Calculated properties

Calculations on hydrated OH⁻ cleaving the Ge-Ge bond of Ge(OGeH3)2(GeH3)-GeH3, a cluster model of Ge under its native oxide (associative pathway, 3 additional explicit waters, etchant concentration 1 mol/L) with PBE0-D3(BJ)/SMD//B3LYP-D4 (remark: this method missed its lab check) yield a Gibbs energy of the product complex relative to the separated reactants (25 °C) of 12.2 kJ/mol.

Calculations on the band of the antisymmetric N-H stretch of NH2 bonded to N and Ru (one mode per cell) at the reacting site after the step O-Ru(EtCp)* + N2H4 → O-Ru(NHNH2)* + EtCpH (earlier: Ru(EtCp)(dmpd) binds at O-H and loses dmpd as Hdmpd; dmpd = 2,4-dimethylpentadienyl) on α-cristobalite SiO2(101) with 4.9 single silanols per nm² (1.6 nm² cell) with r2SCAN+rVV10 (remark: such values missed their lab check in r2SCAN+rVV10; the product may have lower forms) yield a harmonic wavenumber of 3494 cm-1, an anharmonic wavenumber (Morse estimate) of 3324 cm-1 and a harmonic wavenumber with D in place of H of 2584 cm-1.

Calculations on an O atom (bonded to 3 In and 1 Zn; 3.27 Å from the defect) at an O vacancy with one H 2.9 Å away (charge -1; as H on metal; the missing O was bonded to 2 In, 1 Ga and 1 Zn; the metals nearest to the vacant site are Ga at 1.6 Å, In at 1.9 Å, Zn at 2.3 Å, In at 2.3 Å and Zn at 3.0 Å) in amorphous 2:1:1 indium-gallium-zinc oxide with DFT (r2SCAN) (remark: not checked against measurements; a learned potential made the glass; it may ionize in a larger cell; metals trap two of the electrons, and in HSE06 such forms are almost never as stable as charge +1; without the cell's charged background, about 0.2 eV higher per unit of positive charge; with the core hole its sign may differ) yield an initial-state O 1s binding-energy shift (relative to its element's mean in the defect-free film) of 0.06 eV and an initial-state O 1s binding-energy shift (relative to the same atom without the defect) of -0.04 eV.

Calculations on a Ga atom (in C4H10Ga; bonded to 2 C, and to 2 O of the surface) of reacted GaEt3 (split into C4H10Ga (on O) and C2H5 (on Ga)) on bare β-Ga2O3(010) (coverage 0.73 per nm²) with HSE06 ΔSCF on r2SCAN+rVV10 geometries (remark: its lab check passed, but had no case like this; the surface is metastable, as it has a lower form; its calibration, in a metal, may not carry over; other products may be lower) yield a core-level Ga 2p3/2 binding energy (from the vacuum level of the adsorbate-free surface, calibrated to one measured line) of 1122.91 eV.

Calculations on an O atom (bonded to 2 In and 1 Ga; to 2 In, 1 Ga and 1 Zn without the defect; 2.74 Å from the defect) at an O vacancy (charge 0; the missing O was bonded to 1 Ga and 2 Zn; nearest metals Ga at 1.4 Å, Zn at 1.5 Å, Zn at 2.1 Å, Zn at 3.1 Å and In at 3.5 Å) in amorphous 2:1:3 indium-gallium-zinc oxide with HSE06 on r2SCAN geometries (remark: such values missed their lab check; a learned potential made the glass) yield a quadrupole coupling C_Q of ¹⁷O of 4.62 MHz.

With transition-state theory on RPBE//r2SCAN+rVV10, we obtain for the ligand transfer F* + HCOOH → HCOO* + HF, which hands HCOO to a top Zr atom (originally bonded to 5 F and 3 O) on fluorinated (-111)-oriented slab of monoclinic ZrO2 with 18.0 × 10¹⁴ fluorine atoms per cm² (lateral cell area of 1.33 nm²) (remark: r2SCAN+rVV10 missed its lab check on barriers; the products lie above the transition state; the starting site has a lower form; the surface is metastable, as it has a lower form) a log10 of the rate of crossing the barrier in s⁻¹ (from the gas at 1 Torr, per free site, 150 °C) of -10.0, a log10 of the rate of crossing the barrier in s⁻¹ (from the gas at 1 Torr, per free site, 250 °C) of -8.1, a log10 of the rate of crossing the barrier in s⁻¹ (from the gas at 1 Torr, per free site, 350 °C) of -6.7, a log10 of the rate constant of crossing the barrier in s⁻¹ (from the adsorbed state, 150 °C) of 0.6 and a log10 of the rate constant of crossing the barrier in s⁻¹ (from the adsorbed state, 250 °C) of 2.8.

Calculations on Sc on Hf's site next to Sn on Hf's site in monoclinic HfO2 (P21/c) (charge -1, atom: Sn with 7 O at 2.03 to 2.41 Å, part of the defect) with r2SCAN ΔSCF (remark: such values missed their lab check, which had only other elements) yield a core-level Sn 3d binding-energy shift (relative to Sn on Hf's site at charge 0) of -0.19 eV, an initial-state part of the Sn 3d shift (relative to Sn on Hf's site at charge 0) of -0.20 eV and a final-state (screening) part of the Sn 3d shift (relative to Sn on Hf's site at charge 0) of 0.01 eV.

Calculations on SiH3N(CH3)2(ads) → N(CH3)2(ads) + SiH3(ads) on Si-terminated TiSi2(111) (C54 phase) precovered with 4.4×10¹⁴ CH3CH(CH3)O per cm² (simulation cell of 1.36 nm² in the surface plane) with harmonic transition-state theory on RPBE//rev-vdW-DF2 (remark: the surface itself rearranges; the layer rearranges into a lower form than its reference; an adsorbed state may be short-lived; it may split as it lands; the layer has a lower arrangement that the search missed; counts from the reactant's rearranged layer; the top may be too high, as its layer is in a higher form than the reactant's; the search may have missed a lower arrangement of the layer; may be too fast, as any rise to the separated fragments isn't counted; the reactant is unbound in this method, so this means little) yield a log10 of the forward rate constant in s⁻¹ (200 °C) of -34.3, a log10 of the forward rate constant in s⁻¹ (300 °C) of -26.6 and a log10 of the forward rate constant in s⁻¹ (400 °C) of -21.3.

Calculations on the second intermediate in the aqueous cleavage of the B-O bond of BF2-OSi(OH)3 (a cluster model of borosilicate glass) by HO2⁻ (keeping its O-O bond) (3 further explicit waters, etchant at 1 mol/L, associative path; at this point: adduct) with B3LYP-D4/C-PCM yield a B-O distance (bond to the leaving group) of 1.522 Å.

With hybrid DFT (HSE06), we obtain for an O atom (bonded to 1 O at 1.45 Å and 2 Al at 1.93 to 1.99 Å; 2.8 Å from the defect's centre; 2.2 Å into the amorphous Al2O3 from the interface) at interstitial O (charge 0; 1.4 Å into the amorphous Al2O3 from the interface) in a stack of amorphous Al2O3 on an amorphous InGaZn4O7 substrate (remark: one small model of the interface; includes a wider rearrangement of the stack; atoms move off their sites) an intrinsic-atomic-orbital (IAO) charge of O (ground state) of -0.42 e.

With r2SCAN+rVV10, we obtain for a supported Ta_5 cluster on a single layer of MoTe2 (most stable flat-lying geometry) (remark: the flat form isn't level) a shortest Ta-Ta distance within the cluster of 2.49 Å, a shortest distance to a surface Te atom of 2.65 Å, a net Bader charge on the cluster of 1.52 e, a net Hirshfeld spin moment on the cluster of 0.8 μB and an adhesion energy against the free cluster frozen in this shape (positive if bound) of 5.85 eV.

With RPBE//r2SCAN+rVV10, we obtain for initially bare α-Al2O3(1-102), after replacing 4.1 O per nm² by S (1.22 nm² cell) a shift of the vacuum level from the unmodified surface (against the potential deep in the slab) of 1.60 eV.

With HISS, we obtain for S on O's site in α-quartz GeO2 (P3121) (net spin 0 μB at charge +2 and 1 μB at charge +1, in a metastable form at charge +1) (remark: it has rearranged away from the named sites; the same atoms are lower as another defect; such barriers missed their lab check, and real ones can be far lower) a Marcus capture barrier (electron capture at charge +2) of 0.21 eV, a classical capture barrier from the configuration-coordinate curves (hole capture at charge +1) of 0.89 eV and a Marcus capture barrier (hole capture at charge +1) of 0.43 eV.

With DFT (r2SCAN), we obtain for an O vacancy holding one H (charge 0; as H on metal; the missing O was bonded to 3 In and 1 Zn; nearest metals Zn at 1.8 Å, In at 1.9 Å, In at 2.3 Å, In at 2.3 Å and Ga at 3.5 Å) in amorphous-phase InGaZnO4 (remark: not checked against measurements; a learned potential made the glass; it may ionize in a larger cell; this form is never the stable one in HSE06) a standard deviation of the whole ESR pattern from In, Ga and H hyperfine splittings of 414.0 mT, a standard deviation of the whole ESR pattern from In, Ga and H hyperfine splittings (without the nucleus that adds most) of 45.3 mT and a participation ratio of the spin (as a share of a cell of about 170 atoms) of 0.050.

Calculations on a Cr-on-As substitution (Cr_As) in monoclinic As2Se3 (P2_1/c) (4e Wyckoff site, 3 Se neighbours, mean distance 2.42 Å) with r2SCAN+rVV10 yield a Bader charge of the Cr atom (defect charge 0) of 1.20 e and a Bader charge of the Cr atom (defect charge -1) of 1.09 e.

With HSE06-D3(BJ)//r2SCAN+rVV10, we obtain for the reaction Ga(C2H5)3(g) → Ga(C2H5)2* + C2H5* (dissociative adsorption; Ga(C2H5)2 goes to the As atom and C2H5 to the Ga atom) at two top atoms that face each other across a trough (bare Ga and bare As) on clean GaAs(110) (1.35 nm² cell) (remark: not checked against measurements) an adsorption energy before reaction (negative if bound) of -1.53 eV and a reaction energy (from the separated reactants to the product) of -1.70 eV.